monoclinic (P21/c) Hf0.5Zr0.5O2 with Gd on 6.25% of the cation sites and compensating vacancies on 1.56% of the O sites, clamped to the polar phase's (001) plane at 0% biaxial strain, in its own lowest orientation, one quasi-random Hf15Zr15Gd2O63 cell / r2SCAN+rVV10 (remark: not checked against measurements) / shortest pseudocubic lattice parameter 5.058 Å / median of the three pseudocubic lattice parameters 5.269 Å / longest pseudocubic lattice constant 5.301 Å
F at the Σ11 (113)[1-10] STGB of Cu (fcc), substituted for Cu, areal solute concentration 3.14 atoms/nm² / PBEsol + Landauer transport (remark: the same calculation in r2SCAN missed its lab check on pure metals' clean boundaries; may not be converged) / change in specific resistance relative to the clean grain boundary 0.3 fΩ m² / resistance–area product (RA) 0.366 fΩ m² / mean electron reflection probability 29.4 % / Landauer conductance per unit area 0.8030 ×10¹⁵ S/m²
interstitial Mg in amorphous TiN, seeded in the largest open-volume sites and relaxed, site-averaged / PBEsol on r2SCAN geometries (remark: the same calculation in r2SCAN missed its lab check; a learned potential made the glass; single hops understate the barrier to diffusion) / lowest hopping barrier (single jump) 1.71 eV / solution energy at the saddle point of the lowest-barrier hop, relative to bulk Mg 1.56 eV
dissociation step *CH3CH2C(O)CCCHCHC → *CH3CH2C(C)O + *CCHCHC on the (321) facet of Mo / optB88-vdW//rev-vdW-DF2 (remark: not checked against measurements) / reaction energy relative to isolated adsorbed species, without coadsorbate interactions -0.50 eV
single Ir adatom at an A step (with a square microfacet) of Ru(0001) / transition-state theory on RPBE with PBEsol's prefactor (remark: the same calculation in r2SCAN+rVV10 missed its lab check on barriers; the prefactor is assumed, and may be tenfold off) / Γex per path for step descent at 25 °C 1800 s⁻¹ / Γex per path for step descent at 100 °C 130000 s⁻¹ / Γex per path for step descent at 250 °C 1.6e+07 s⁻¹ / Γex per path for step descent at 400 °C 2.3e+08 s⁻¹
gas-phase dissociation GaMe(NEt2) → GaMe + NEt2 / ωB97M-V//ωB97X-D3(BJ) (remark: not checked against measurements) / 0 K bond dissociation energy 1.42 eV
gaseous C3F6, name: hexafluoropropene / ωB97X-D3(BJ) / shortest carbon–fluorine bond length 1.311 Å / longest C-F bond 1.342 Å / shortest C–C bond length 1.326 Å / C-C bond length (max.) 1.503 Å
Sc2RuIn (space group P4/mmm) / r2SCAN with spin–orbit coupling + Boltzmann transport (remark: the same calculation in r2SCAN missed its lab check) / electron mean free path λ along a at 295 K, from the ρλ product and the phonon-limited resistivity 12.6 nm / electron mean free path in the c direction at 295 K, as the ρλ product over the electron-phonon resistivity 13.9 nm / current-weighted electron mean free path along the a axis at 295 K 13.5 nm / current-weighted electron mean free path along the c axis at 295 K 14.3 nm
sinoite (disilicon dinitride oxide), Ti_Si defect, charge -1, spin 1/2, about C1 symmetry, nucleus: Si with 1 O at 1.63 Å and 3 N at 1.67 to 1.74 Å, 3.23 Å from the atom with the most spin / PBEsol on HSE06 geometries / spin density integrated over the atom's Voronoi cell 0.009 electrons
InGaZnO4 in a low-density amorphous state at 5.24 g/cm³, O atom (bonded to 2 In and 2 Zn at 1.89 to 2.38 Å), no defects, quench #3 / LAK on r2SCAN geometries (remark: such values missed their lab check; a learned potential made the glass) / ¹⁷O QCC (C_Q) -2.00 MHz
gas-phase reaction P(NEt2)3 + NH3 → P(NH2)(NEt2)2 + HNEt2 / PBE0-D3(BJ) (remark: not checked against measurements) / ΔH(298 K) of reaction 4.5 kJ/mol / ΔS_rxn at 298 K and 1 bar 42 J/(mol K)
HI adsorbate on a bare α-Al2O3(0001) slab, coverage 0.73 per nm², reacted: split into I (on Al) and H (on O), 1 I-H bond opened / RPBE-D3//r2SCAN+rVV10 (remark: not checked against measurements; other products may be lower) / reactive adsorption energy from the gas (negative if exothermic) -2.08 eV
the reaction Al(C2H5)3Cl* → Al(C2H5)3* + Cl* on Al/Sc-terminated Al3Sc(111) / harmonic transition-state theory on RPBE//rev-vdW-DF2 (remark: the barrier may be too low, as DFT didn't follow the whole path) / log10 of the forward rate constant in s⁻¹ at 200 °C 10.3 / log10 of the forward rate constant in s⁻¹ at 300 °C 10.6 / log10 of the forward rate constant in s⁻¹ at 400 °C 10.8 / log10 kb (s⁻¹ per site, unit coverages) at 300 °C 9.1
diamond-cubic Ge (space group Fd-3m), N on Ge's site next to Si on Ge's site, net spin 0 μB at charge +1 and 1 μB at charge 0 / HSE06 / configuration-coordinate difference ΔQ between the q = +1 and q = 0 equilibrium geometries 5.92 amu^½ Å / ΔR_max between charge states +1 and 0 0.55 Å
wurtzite-type CoO(0001) surface with a bridging OH coverage of 5.7 nm⁻² (model of the native oxide of Co), H2O adsorbed on a full inhibitor layer of acetylacetone (enol) (bound by Hacac + OH* → C5H7O2* + H2O; 2.8 per nm²), surface cell area 1.40 nm² / transition-state theory on rev-vdW-DF2//r2SCAN+rVV10 (remark: r2SCAN+rVV10 missed its lab check on layers' densities and losses; includes a rearrangement of the surface; this method nearly closes the oxide's gap) / kB T² d ln k_des/dT for molecular desorption at 250 °C 1.00 eV / log10 of the rate coefficient for molecular desorption in s⁻¹ at 150 °C 5.3 / log10 of the rate coefficient for molecular desorption in s⁻¹ at 250 °C 7.6 / log10 of the rate coefficient for molecular desorption in s⁻¹ at 350 °C 9.1 / log10 of the rate coefficient for molecular desorption in s⁻¹ at 450 °C 10.2
second intermediate in the aqueous cleavage of the Si-Sn bond of SiF3-SnH3 (a cluster model of SiGeSn) by water, 3 further explicit waters, in pure water, associative path; at this point: adduct / ωB97M-V/SMD//B3LYP-D4 / Si-Sn WBO (bond to leaving group) 0.86 / IAO charge on the central Si atom 1.62 e / intrinsic atomic orbital (IAO) charge of the departing tin 0.39 e / Wiberg bond index of the newly formed Si–O bond 0.66
a shorted capacitor of polar (Pca21) Hf0.5Zr0.5O2 (111) between Au(111) electrodes, 6 cation planes thick, ordered alloy, fcc Au strained to fit the film, abrupt single-domain model, polarization counted from cubic fluorite / r2SCAN+rVV10 (remark: not checked against measurements; the electrode is strained by up to 7.2%; an electrode reconstructed) / Pz(film center)/Pz(bulk) 88 %
iridium thermal ALD on Ir(111) with [Ir(η⁵-C5H4Me)(η⁴-1,3-C6H8)] as the metal source and H2 as the counter-reactant, doses: 10 Pa for 2 s then 100 Pa for 10 s, with 5 s purges, chd: 1,3-cyclohexadiene / a mean-field microkinetic model on optB88-vdW//rev-vdW-DF2 (worse than guessing on published processes) (remark: this model missed its lab check; the model has no sink for the precursor's carbon, so any that stays limits growth; self-limited growth, with solid C favoured) / net number of Ir atoms deposited per unit area per cycle at 400 °C 0.96 atoms/nm²
the aqueous cleavage of the Zr-O bond of ZrF3-OZr(OH)3 (a cluster model of ZrO2) by HF with H3O⁺, 3 further explicit waters, etchant at 1 mol/L, its parts already together, an alternative to the lowest path found, a path on which the metal first binds the new group / r2SCAN-D4/SMD//B3LYP-D4 (remark: this method missed its lab check; the metal has fewer neighbors than in many solids, so may react far more easily than its film; the metal may hold too few waters; ωB97M-V's barriers on metals are below measured ones; forms with a further bridge, which can be much lower, were left out) / overall free-energy barrier ΔG‡ (25 °C, largest climb from the reactants or any earlier minimum) 54.3 kJ/mol
a 4-atom In cluster on bare TiN(100), lowest form found, unreacted with the surface / PBEsol (remark: the same calculation in r2SCAN+rVV10 missed its lab check) / −E_form per atom of the adsorbed cluster, relative to isolated adatoms (positive = stable) 0.65 eV / energy to remove one atom from the cluster as an isolated adatom 1.11 eV / per-atom atomisation energy of the adsorbed cluster into gas-phase atoms, leaving the clean slab 2.52 eV / E_frag (2 + 2 atoms, fragments adsorbed) 0.96 eV
gaseous Cu(hfac)2(AsH3), hfac: hexafluoroacetylacetonato / PBE0-D3(BJ) / dipole moment μ 1.65 D / highest occupied molecular orbital eigenvalue, ε_HOMO -7.97 eV / computed HOMO–LUMO gap 4.73 eV / zero-point energy (ZPE) 415.8 kJ/mol / S° at T = 298 K 828 J/(mol K) / harmonic frequency of the mode with the highest IR intensity 1240 cm^-1
dissociation of an isolated GaF2 molecule into GaF and F⁻ upon capture of a free electron / r2SCAN-D4//ωB97X-D3(BJ) (remark: not checked against measurements) / thermodynamic energy threshold E_thr at 0 K -0.19 eV
amorphous In-Zn mixed oxide with a molar In-to-Zn ratio of 1:3, O atom (bonded to 1 In and 3 Zn; 3.00 Å from the defect) at interstitial H (charge +1; as a hydroxyl; nearest metals Zn at 2.3 Å, Zn at 2.4 Å, Zn at 2.4 Å, Zn at 2.6 Å and Zn at 2.6 Å) / HSE06 on r2SCAN geometries (remark: such values missed their lab check; a learned potential made the glass) / ¹⁷O QCC (C_Q) 1.41 MHz
gas-phase reaction AlCl(OiPr)2 → AlCl(OiPr) + OiPr / a collision-limit estimate on PBE0-D3(BJ) (remark: not checked against measurements) / log10 of the upper limit to the high-pressure-limit rate constant (s⁻¹) at 200 °C -29.7 / log10 of the upper limit to the high-pressure-limit rate constant (s⁻¹) at 300 °C -21.0 / log10 of the upper limit to the high-pressure-limit rate constant (s⁻¹) at 400 °C -14.8